{"compound": "neutral Si–N hydrolysis of SiF3-NHSiH3 (Si3N4 cluster model) in water", "system": "in neat water with 4 additional explicit waters, associative route", "method": "r2SCAN-D4/SMD//B3LYP-D4", "remark": "this method missed its lab check; rough, as its top isn't a saddle; ωB97M-V's Si-N barriers are far below those from measured etch rates", "Gibbs energy barrier at 25 °C (largest rise from the reactants or any minimum reached first) [kJ/mol]": 20.7, "log10 of the Eyring rate per bond in s⁻¹ (25 °C, in pure water)": 9.2}
{"compound": "splitting of the Si–N linkage of Si(NHSiH3)F2-NHSiH3 (a molecular model of silicon nitride) by a pair of HF molecules in aqueous media", "system": "microsolvated by 3 additional H2O, c(preassociated etchant) = 1 mol/L, competing associative path, not the lowest path found", "method": "LC-ωPBE-D3(BJ)/SMD//B3LYP-D4", "remark": "this method missed its lab check; rough, as a constrained structure stands in for a saddle; ωB97M-V's Si-N barriers are far below those from measured etch rates", "Gibbs energy barrier at 25 °C (largest rise from the reactants or any minimum reached first) [kJ/mol]": 51.7}
{"compound": "B–N bond rupture of B(NH2)2–NHB(NH2)2, a boron nitride cluster model, by water-solvated F⁻", "system": "plus 3 explicit H2O, etchant conc. 1 M, proceeding associatively", "method": "DLPNO-CCSD(T)/CBS//B3LYP-D4 plus ωB97M-V/SMD solvation", "remark": "this method missed its lab check", "Gibbs energy barrier at 25 °C (largest rise from the reactants or any minimum reached first) [kJ/mol]": 125.5, "log10 of the Eyring rate per bond in s⁻¹ (25 °C, 1 mol/L of etchant)": -9.2}
{"compound": "Si-N bond breaking by acid hydrolysis (H3O⁺ in water, Si3N4 cluster model Si(NH2)2(OH)-NHSiH3)", "system": "4 additional H2O treated explicitly, etchant at 1 mol dm⁻³, associative route as a second alternative to the lowest found", "method": "r2SCAN-D4/SMD//B3LYP-D4", "remark": "this method missed its lab check; ωB97M-V's Si-N barriers are far below those from measured etch rates", "Gibbs energy barrier at 25 °C (largest rise from the reactants or any minimum reached first) [kJ/mol]": 56.8}
{"compound": "H3PO4 attack on an Al(OH)2(H2O)-NH2 cluster representing AlN with Al–N bond rupture in aqueous medium", "system": "3 additional explicit waters, etchant concentration 1 mol/L, via initial coordination of the entering group to the metal", "method": "r2SCAN-D4/SMD//B3LYP-D4", "remark": "this method missed its lab check; the metal has fewer neighbors than in many solids, so may react far more easily than its film; the metal may hold too few waters; ωB97M-V's barriers on metals are below measured ones", "Gibbs energy barrier at 25 °C (largest rise from the reactants or any minimum reached first) [kJ/mol]": 41.3, "log10 of the Eyring rate per bond in s⁻¹ (25 °C, 1 mol/L of etchant)": 5.6}
{"compound": "aqueous oxidation of the Si-Sb bond of SiH2(OH)-SbH2 (a cluster model of antimony-doped silicon) by H2O2 with HCl", "system": "3 additional explicit water molecules, 1 M preassociated etchant, stepwise oxidation", "method": "PBE0-D3(BJ)/SMD//B3LYP-D4", "remark": "this method missed its lab check", "Gibbs energy barrier at 25 °C (largest rise from the reactants or any minimum reached first) [kJ/mol]": 78.9, "log10 of the Eyring rate per bond in s⁻¹ (25 °C, 1 mol/L of preassociated etchant)": -1.0}
{"compound": "HF attack on a Sn(OH)F2-OSn(OH)3 cluster representing SnO2 with Sn–O bond rupture in aqueous medium", "system": "3 additional explicit water molecules, 1 M etchant, alternative to the lowest pathway found, incoming group binds to the metal first", "method": "ωB97M-V/C-PCM//B3LYP-D4", "remark": "this method missed its lab check; the metal has fewer neighbors than in many solids, so may react far more easily than its film; the metal may hold too few waters; ωB97M-V's barriers on metals are below measured ones; forms with a further bridge, which can be much lower, were left out", "Gibbs energy barrier at 25 °C (largest rise from the reactants or any minimum reached first) [kJ/mol]": 68.3}
{"compound": "oxidative attack of peracetic acid on the Si–Ge bond of Si(GeH3)(SiH3)(OH)–GeH3 (a cluster mimicking SiGe) in aqueous medium", "system": "3 additional explicit water molecules, 1 M etchant, single-step oxidation, alternative to the lowest pathway found", "method": "LC-ωPBE-D3(BJ)/SMD//B3LYP-D4", "remark": "this method missed its lab check; a structure keeps a stray imaginary mode; ωB97M-V's barriers for Ge and SiGe are far above those from measured etch rates", "Gibbs energy barrier at 25 °C (largest rise from the reactants or any minimum reached first) [kJ/mol]": 114.4}
{"compound": "aqueous Si(SiH3)3–Cl + F⁻ reaction (Si–Cl scission, cluster model of Si after halogen etching)", "system": "plus 6 explicit H2O, etchant conc. 1 M, proceeding associatively", "method": "ωB97M-V/C-PCM//B3LYP-D4", "remark": "this method missed its lab check; rough, as its top isn't a saddle", "Gibbs energy barrier at 25 °C (largest rise from the reactants or any minimum reached first) [kJ/mol]": 29.8, "log10 of the Eyring rate per bond in s⁻¹ (25 °C, 1 mol/L of etchant)": 7.6}
{"compound": "oxidation of the Si-H bond of Si(OH)-H on an edge of an H-saturated ten-atom Si cage, a cluster model of the (100) silicon face, by H2O2 in aqueous HCl", "system": "3 extra explicit water molecules, etchant 1 M with components pre-complexed, non-lowest alternative, concerted one-step oxidation", "method": "ωB97M-V/C-PCM//B3LYP-D4", "remark": "this method missed its lab check; probably too high, as this functional overestimates saddles with a long O-O bond", "Gibbs energy barrier at 25 °C (largest rise from the reactants or any minimum reached first) [kJ/mol]": 115.2}
{"compound": "HF attack on a GaF2(H2O)-OGa(OH)2(H2O) cluster representing Ga2O3 with Ga–O bond rupture in aqueous medium", "system": "3 additional explicit waters, etchant concentration 1 mol/L, via initial coordination of the entering group to the metal", "method": "r2SCAN-D4/SMD//B3LYP-D4", "remark": "this method missed its lab check; the metal has fewer neighbors than in many solids, so may react far more easily than its film; the metal may hold too few waters; ωB97M-V's barriers on metals are below measured ones; forms with a further bridge, which can be much lower, were left out", "Gibbs energy barrier at 25 °C (largest rise from the reactants or any minimum reached first) [kJ/mol]": 41.6, "log10 of the Eyring rate per bond in s⁻¹ (25 °C, 1 mol/L of etchant)": 5.5}
{"compound": "Ge(SiH3)(OH)2–SiH3 + H2O (aqueous Ge–Si cleavage, SiGe cluster model)", "system": "1 additional explicit water molecule(s), neat water, direct mechanism without adduct", "method": "DLPNO-CCSD(T)/CBS//B3LYP-D4 plus ωB97M-V/SMD solvation", "remark": "this method missed its lab check; ωB97M-V's barriers for Ge and SiGe are far above those from measured etch rates", "Gibbs energy barrier at 25 °C (largest rise from the reactants or any minimum reached first) [kJ/mol]": 181.6, "log10 of the Eyring rate per bond in s⁻¹ (25 °C, in pure water)": -19.0}
{"compound": "aqueous H2O2–HF oxidation of the Si–H bond of SiH2(GeH3)–H as a molecular model of SiGe", "system": "3 additional explicit water molecules, 1 M preassociated etchant, stepwise oxidation", "method": "ωB97M-V/SMD//B3LYP-D4", "remark": "this method missed its lab check", "Gibbs energy barrier at 25 °C (largest rise from the reactants or any minimum reached first) [kJ/mol]": 141.0, "log10 of the Eyring rate per bond in s⁻¹ (25 °C, 1 mol/L of preassociated etchant)": -11.9}
{"compound": "acidic Zr–O hydrolysis (cluster: Zr(OH)3-OZr(OH)3, model for: ZrO2, etchant: aq. H3O⁺)", "system": "no explicit water beyond the model, etchant concentration 1 mol·L⁻¹, hydrolysis mechanism", "method": "ωB97M-V/C-PCM//B3LYP-D4", "remark": "this method missed its lab check; the metal has fewer neighbors than in many solids, so may react far more easily than its film; the metal may hold too few waters; with so few waters the barrier may be far off; ωB97M-V's barriers on metals are below measured ones; forms with a further bridge, which can be much lower, were left out", "Gibbs energy barrier at 25 °C (largest rise from the reactants or any minimum reached first) [kJ/mol]": 98.2, "log10 of the Eyring rate per bond in s⁻¹ (25 °C, 1 mol/L of etchant)": -4.4}
{"compound": "aqueous-phase Si–N bond cleavage of Si(OSiH3)(NH2)2–NHSiH3 (silicon oxynitride cluster) by OH⁻ in the presence of N(CH3)4⁺", "system": "reactants plus 3 explicit H2O, preformed etchant complex conc. 1 M, associative mechanism", "method": "r2SCAN-D4/SMD//B3LYP-D4", "remark": "this method missed its lab check; probably overstates the barrier, as another protonated group would leave first; ωB97M-V's Si-N barriers are far below those from measured etch rates", "Gibbs energy barrier at 25 °C (largest rise from the reactants or any minimum reached first, even off the path) [kJ/mol]": 61.4, "log10 of the Eyring rate per bond in s⁻¹ (25 °C, 1 mol/L of preassociated etchant)": 2.0}
{"compound": "cleavage of the Zn–Se bond by aqueous OH⁻ in the Zn(OH)(H2O)2-SeH cluster model of ZnSe", "system": "hydrolysis reaction, 3 additional explicit waters, etchant concentration 1 mol/L", "method": "ωB97M-V/C-PCM//B3LYP-D4", "remark": "this method missed its lab check; the metal has fewer neighbors than in many solids, so may react far more easily than its film; the metal may hold too few waters; ωB97M-V's barriers on metals are below measured ones", "Gibbs energy barrier at 25 °C (largest rise from the reactants or any minimum reached first) [kJ/mol]": 41.1, "log10 of the Eyring rate per bond in s⁻¹ (25 °C, 1 mol/L of etchant)": 5.6}